Computed values

A fluorine atom occupying an oxygen lattice site in bixbyite indium sesquioxide [Ia-3, #206] was studied in DFT-HSE06 (remark: shallow levels aren't counted), where its q (only stable state) equals 1 e.
Within r2SCAN with HSE06 band edges, a vacant bismuth site in rooseveltite (bismuth(III) arsenate) (in the growth that favours it most) is found to have a formation energy in the +1 charge state with the Fermi level at the valence band maximum of 3.72 eV, a formation energy in the 0 charge state with the Fermi level at the valence band maximum of 5.69 eV, a formation energy in the -1 charge state with the Fermi level at the valence band maximum of 6.64 eV, a formation energy in the -2 charge state with the Fermi level at the valence band maximum of 7.70 eV and a formation energy in the -3 charge state with the Fermi level at the valence band maximum of 9.06 eV.
A vacant aluminum site in ordered In0.125Al0.875N [Cm, #8] (site 2a at 0.09 0 0.67) was studied in r2SCAN with HSE06 band edges, where its unpaired electron count at charge -2 equals 1 and its unpaired electron count at charge -3 equals 0.00.
Within DFT-HSE06, oxygen-vacancy-assisted migration of oxygen-site chlorine in θ-aluminium oxide [C2/m, #12] (1+ charge state) (remark: At the highest saddle the closed shell isn't the lowest electronic state) is found to have an energy barrier for migration along [0 1 0] of 4.69 eV and an energy of the highest-lying transition state in which the impurity atom moves of 3.67 eV.
A complex of a gallium-on-zinc antisite and a tin atom occupying a gallium lattice site in InGaZnO4 (indium gallium zinc oxide) [P2/m, #10] (an ordered alloy) was studied in DFT-HSE06, where its binding energy (> 0 is attractive) for (Ga_Zn–Sn_Ga)^•• from Ga_Zn^• + Sn_Ga^• equals -0.37 eV.
The (110) face of Heusler Ru2MnSi [Fm-3m, #225] (outermost layer Ru2MnSi, subsurface Ru2MnSi) was studied in DFT-r2SCAN, where its magnetic moment within the atomic spheres of the uppermost Mn atoms equals 3.80 μ_B.
Within DFT-r2SCAN, the (110) surface of MgGa2SnN4 [I-42m] (ending in MgSnN2 over Ga2N2 and, on the other side, ending in Ga2N2 over MgSnN2) is found to have an average surface formation energy of 1.86 J m-2, an E − E_VBM of occupied surface states of 0.28 eV, an onset of empty surface states below the bulk CB edge of 0.15 eV and a mean surface stress (fxx + fyy)/2 (tension positive) of -0.3 N/m.
Within DFT-HSE06, a vanadium atom occupying a germanium lattice site in CaGeO3 (calcium metagermanate) [P-1, #2] (site 2i at 0.28 0.77 0.5) is found to have a (+/0) thermodynamic transition level above the valence band edge of 2.95 eV, a (+/0) thermodynamic transition level below the conduction band edge of 2.27 eV, a (0/-) thermodynamic transition level above the valence band edge of 4.59 eV, a (0/-) thermodynamic transition level below the conduction band edge of 0.63 eV, a (-/2-) thermodynamic transition level above the valence band edge of 4.84 eV and a (-/2-) thermodynamic transition level below the conduction band edge of 0.38 eV.
Within r2SCAN+rVV10 with HSE06 band edges, interstitial In in In3AlSb4 [I-42m] (in the growth that favours it most) (remark: further charges may be stable) is found to have a ΔHf (EF = E_VBM + Eg/2) of 1.82 eV.
Within DFT-r2SCAN, a random alloy of Cr2.5W2.5Si3 [I4/mcm] is found to have an E_mix of 6.2 meV atom⁻¹, an alloy interaction parameter of 0.039 eV per shared site, a density of 10.41 g cm⁻³ and a volume in excess of the Vegard's law prediction of 1.7 %.
A sulfur-on-zinc antisite in ZnAl2S4 (zinc aluminum sulfide) [Fd-3m, #227] was studied in DFT-HSE06, where its (-/2-) thermodynamic transition level above the valence band edge equals 2.44 eV and its (-/2-) thermodynamic transition level below the conduction band edge equals 0.99 eV.
The (110) face of Bi2Ti4O11 (bismuth tetratitanate) [C2/m, #12] (outermost layer Bi, subsurface O) was studied in DFT-r2SCAN, where its computed band gap energy at the crystal face equals 2.50 eV.